Computed values

## monoclinic CuIn3(110) slab (P21/m), d_slab = 3.5 Å
DFT-HSE06 results
electronic density of states near the Fermi level (within about 0.2 eV): 0.356 states/eV per atom

## monoclinic TaSnSe4 (C2/m), nanosheet, 3L
DFT (LDA) results
electronic density of states near the Fermi level (within about 0.2 eV): 0.420 states/eV per atom

## V5Ir (Cmmm), (100) surface, 4.3 Å film
r²SCAN+rVV10 results
electronic density of states near the Fermi level (within about 0.2 eV): 1.316 states/eV per atom

## hexagonal YbAuIn (P-62m)
EV93 results
remark: doubtful
electronic density of states near the Fermi level (within about 0.2 eV): 0.551 states/eV per atom

## hexagonal HfRuGa(10-10) slab (P-62m), d_slab = 18.2 Å
DFT-r2SCAN results
electronic density of states near the Fermi level (within about 0.2 eV): 0.457 states/eV per atom

## hexagonal NbNi3(0001) slab (P63/mmc), d_slab = 8.5 Å
DFT (LDA) results
electronic density of states near the Fermi level (within about 0.2 eV): 0.698 states/eV per atom

## tetragonal Ta5Mo4Ni(110) slab (P4/mmm), d_slab = 6.8 Å
BEEF-vdW results
electronic density of states near the Fermi level (within about 0.2 eV): 1.058 states/eV per atom

## tetragonal Sr2NiH5 (I4mm)
DFT (LDA) results
electronic density of states near the Fermi level (within about 0.2 eV): 0.255 states/eV per atom

## tetragonal ZrIn3(100) slab (I4/mmm), d_slab = 8.4 Å
DFT-r2SCAN results
electronic density of states near the Fermi level (within about 0.2 eV): 0.717 states/eV per atom

## MnCo5Ga2 (I4/mmm)
DFT-r2SCAN results
electronic density of states near the Fermi level (within about 0.2 eV): 0.321 states/eV per atom
electron spin polarization in an energy window around E_F: 23.13 %
Hill-averaged shear modulus G_H: 95.81 GPa
E_Hill: 245.9 GPa
elastic stiffness coefficient c11: 344.9 GPa
elastic stiffness coefficient c12: 74.92 GPa

## cubic Cs2NaTiCl6(110) slab (Fm-3m), d_slab = 10.9 Å
DFT-PBEsol results
electronic density of states near the Fermi level (within about 0.2 eV): 0.621 states/eV per atom
electron spin polarization in an energy window around E_F: 100 %
highest spin magnetic moment among all atomic sites: 1.008 μ_B

## YFeGe2 (R-3m), (11-20) surface, 8.0 Å film
DFT-r2SCAN results
remark: not the ground state
electronic density of states near the Fermi level (within about 0.2 eV): 0.438 states/eV per atom
electron spin polarization in an energy window around E_F: -35.80 %
highest spin magnetic moment among all atomic sites: 2.824 μ_B